Crystal	Symmetry	System	Theory	Remark	low-temperature effective formation energy at exact stoichiometry [eV]
platinum silicide	Pnma, No. 62	Si vacancy defect (VSi)	PBEsol + dilute-defect thermodynamics	not checked against measurements; the crystal distorts easily, so it may depend on the cell	0.48